Calculated properties

r2SCAN meta-GGA gives Zr2Ge (P-62m, #189) a B0 of 127 GPa.
r2SCAN meta-GGA predicts that Mg4PdAl3Cr4S16(010) (P2/m, #10) has a surface formation energy of 0.89 J/m².
r²SCAN+rVV10 gives Bi3SbSe6 (R-3m, #166) an enthalpy of formation of -0.40 eV atom⁻¹.
r2SCAN meta-GGA gives Cu5Au6 (I4/mmm, #139) a magnetic moment of 0.00 μB/atom.
r²SCAN+rVV10 predicts that Tl3Ca4O9 (C2/m, #12) has a highest magnetic moment on any atom of 0.15 μ_B, a saturation magnetisation μ_0M_s of 0.05 T, an absolute value of the spin polarization at EF of 91 % and an energetic preference for ferromagnetism over the lowest-lying alternative ordering of 7 meV per magnetic atom.
r2SCAN meta-GGA predicts that Hf4BN2 (R-3m, #166) has a shear modulus G of 134 GPa and a tensile modulus of 329 GPa.
band alignment (HSE06, as a correction to r²SCAN) gives the (100) surface of tetragonal zircon BiVO4 (I41/amd) a barrier height for electron injection from GaN (HSE06) of -1.11 eV, an Ev(GaN) − Ev at the HSE06 level of 1.78 eV and a limiting energy barrier from GaN at the lowest-energy facet with the HSE06 hybrid functional of -1.11 eV.
r2SCAN meta-GGA predicts that Ti3Ni4Zn(01-15) (R-3m, #166) (no spin) has a surface formation energy of 2.03 J/m².
r2SCAN meta-GGA gives Ca5Ga2As6 (Pbam, #55) an enthalpy of formation of -1.13 eV atom⁻¹.
r2SCAN meta-GGA predicts that osmium diselenide (Pnnm, #58) has a shear modulus G of 102 GPa and a tensile modulus of 251 GPa.
r2SCAN meta-GGA predicts that TiGa2 (I41/amd, #141) has a B0 of 117 GPa.
r²SCAN+rVV10 predicts that FeCo8 (I4/mmm, #139) has a highest magnetic moment on any atom of 2.96 μ_B, a saturation magnetisation μ_0M_s of 2.14 T, an absolute value of the spin polarization at EF of 69 % and an energetic preference for ferromagnetism over the lowest-lying alternative ordering of 107 meV per magnetic atom.
r2SCAN meta-GGA predicts that FeNi7 (P4/mmm) has an enthalpy of formation of -0.06 eV atom⁻¹.
RPBE gives ScHf4TaGe4(110) (P4/m, #83) (slab: large) a RPBE adsorption energy of OH of -2.325 eV.
r2SCAN meta-GGA gives NaCaRuGe2 (C2/m) a shear modulus G of 33 GPa and a tensile modulus of 82 GPa.
r2SCAN meta-GGA gives Sr3In2O6 (I4/mmm, #139) a shear modulus G of 38 GPa and a tensile modulus of 102 GPa.
r²SCAN, against HSE06's band edges gives substitutional Pb on the Bi site (PbBi) in Aurivillius-phase strontium bismuth tantalate (Cmc21, #36) a donor CTL below the CB minimum of 2.52 eV, an acceptor ionization energy of 1.23 eV and an energy separation between the deepest defect level and the nearest band edge of 1.23 eV.
r²SCAN with the RPA's correction gives a neutral missing N atom (VN) in β-diniobium nitride a RPA-corrected E_f(V_N) of 3.47 eV.
r²SCAN+rVV10 predicts that a neutral missing As atom (VAs) in ScAsS (Pnma, #62) (As-rich) has a defect formation energy of 0.55 eV.
r²SCAN+rVV10 predicts that the (10-1) surface of NbSe3 (P21/m) has a work function φ of 4.96 eV.
r²SCAN+rVV10 gives PbGeSe2(001) (Pmc21, #26) a surface formation energy of 0.55 J/m².
band alignment in G0W0 (on r²SCAN's bands) gives BaY2MgO5(013) (Immm, #71) (remark: about 0.7 eV less on a face of like energy) an ionisation energy of the most stable surface (G₀W₀) of 6.52 eV and an E_vac − E_CBM (G0W0, most stable face) of 1.42 eV.
r2SCAN meta-GGA predicts that the (012) surface of Ni3PtGe4 (P21/m) has an adsorption energy of intact H2O (r²SCAN) of -0.35 eV.
r²SCAN+rVV10 predicts that tetragonal palladium sulfide(110) has a surface formation energy of 1.21 J/m².
r²SCAN+rVV10 predicts that As16S17 (P2, #3) has an enthalpy of formation of -0.14 eV atom⁻¹.
HSE06 hybrid DFT predicts that Tl4GeS4 (Cc, #9) has a calculated lowest direct bandgap of 2.65 eV and a calculated energy gap including spin-orbit interaction of 2.24 eV. Measurements on Tl4GeS4 (phase not stated) find a band gap of 2.1 eV.
G0W0 from r²SCAN (with r²SCAN's spin-orbit coupling added) gives BaBS3 (P1, #1) a calculated lowest direct G₀W₀ quasiparticle gap including SOC of 3.21 eV and a calculated Eg,dir − Eg (G0W0+SOC) of 0.02 eV.
r2SCAN meta-GGA predicts that Zn15PbGe16As8P24(010) (P1, #1) (remark: may be polar) has a surface formation energy of 0.83 J/m².
r2SCAN meta-GGA predicts that Ti2MoIn (Fm-3m, #225) has a B0 of 151 GPa.
r2SCAN meta-GGA predicts that CaRh3Ga2 (P6/mmm) has a magnetic moment of 0.00 μB/atom.
r2SCAN meta-GGA predicts that Al8GeO14 (Pmc21, #26) has a B0 of 137 GPa.
r2SCAN meta-GGA gives BaSc2Si3O10 (P21/m, #11) a B0 of 118 GPa.